Simulation summary

[DFT-LDA] Ca4YScS6 [#12]: density of states within about 0.4 eV of the Fermi level = 0.343 states/eV per atom
[SCAN+rVV10] Mg2ScWS3O3 [#1]: density of states within about 0.4 eV of the Fermi level = 0.236 states/eV per atom
[DFT-LDA] In2Ni2BiSb [#115]: density of states within about 0.4 eV of the Fermi level = 0.453 states/eV per atom, highest zone-centre vibration of the computed cell = 193.3 cm⁻¹
[DFT (PBEsol)] Zr6C [#162]: density of states within about 0.4 eV of the Fermi level = 1.032 states/eV per atom, shear modulus (Hill average) = 47.85 GPa, Young's modulus (Hill average) = 124.9 GPa, elastic constant C11 = 177.9 GPa, elastic constant C12 = 69.62 GPa, elastic constant C13 = 73.48 GPa
[DFT (PBEsol)] ordered ScZr0.5Ti0.5Ag4 [#139]: density of states within about 0.4 eV of the Fermi level = 0.469 states/eV per atom, spin polarisation near the Fermi level = 10.86 %, largest spin moment on one atom = 0.675 μB
[DFT-LDA] ordered Hf0.5Zr0.5V5 [#12], (001) biaxial strain, ε = -0.8%: density of states within about 0.4 eV of the Fermi level = 1.649 states/eV per atom
[optB88-vdW] ordered Ga0.25Al1.75NAs [#160], lattice parameters set to GaAl7N4P4 values: density of states within about 0.4 eV of the Fermi level = 0.110 states/eV per atom
[r²SCAN+D3(BJ)-ATM] Nb2Te [#129]: density of states within about 0.4 eV of the Fermi level = 0.610 states/eV per atom